{"compound": "trigonal Ti3SeO5", "space_group": "P31m", "method": "SevenNet-0+D3(BJ) (machine-learned potential)", "lowest zone-center optical phonon frequency (negative if imaginary) [cm-1]": 73.61}
{"compound": "tetragonal BeHg4Se5", "space_group": "I-4", "system": "+2% biaxial strain in the (001) plane, other dimensions held", "method": "r²SCAN", "lowest zone-center optical phonon frequency (negative if imaginary) [cm-1]": 22.32}
{"compound": "rhombohedral BaInPdCd", "space_group": "R3m", "method": "LDA", "lowest zone-center optical phonon frequency (negative if imaginary) [cm-1]": 66.38}
{"compound": "trigonal SnBi4S7", "space_group": "P-3m1", "method": "r²SCAN+rVV10", "lowest zone-center optical phonon frequency (negative if imaginary) [cm-1]": 16.15}
{"compound": "CdI2-type silicon disulfide", "method": "PBEsol+D3(BJ)", "lowest zone-center optical phonon frequency (negative if imaginary) [cm-1]": 251.8}
{"compound": "Ag2ZnSiSe4", "space_group": "I-4", "method": "PET-OMAD-S (machine-learned potential)", "lowest zone-center optical phonon frequency (negative if imaginary) [cm-1]": 27.03, "mean phonon thermal conductivity κph at a temperature of 300 K [W m-1 K-1]": 0.739, "phonon thermal conductivity κph in the plane normal to c at 300 K [W m-1 K-1]": 0.762, "lattice thermal conductivity parallel to c (300 K) [W m-1 K-1]": 0.694, "average κL at 300 K (isotopically pure) [W m-1 K-1]": 0.744}
{"compound": "monoclinic Lu6P3TeSe2", "space_group": "C2/m", "method": "PET-MAD-S 1.6 (machine-learned potential)", "lowest zone-center optical phonon frequency (negative if imaginary) [cm-1]": 69.10}
{"compound": "monoclinic SbAlPAs", "space_group": "Cc", "method": "LDA", "lowest zone-center optical phonon frequency (negative if imaginary) [cm-1]": 66.76}
{"compound": "tetragonal Hf2Au3Ag", "space_group": "P4mm", "method": "r²SCAN", "lowest zone-center optical phonon frequency (negative if imaginary) [cm-1]": 47.56}
{"compound": "trigonal CsPtO6I", "space_group": "P312", "method": "r²SCAN", "lowest zone-center optical phonon frequency (negative if imaginary) [cm-1]": 50.76, "mean electronic dielectric constant ε∞": 3.687, "zero-frequency electronic refractive index (directional average)": 1.920, "linear birefringence (e-ray index minus o-ray index)": -0.459}
{"compound": "PbSnSSe", "space_group": "R3m", "system": "at 2 GPa", "method": "r²SCAN", "lowest zone-center optical phonon frequency (negative if imaginary) [cm-1]": 19.82}
{"compound": "PbMg4SeTe4", "space_group": "I4/mmm", "method": "PET-MAD-S 1.6 (machine-learned potential)", "lowest zone-center optical phonon frequency (negative if imaginary) [cm-1]": 33.75}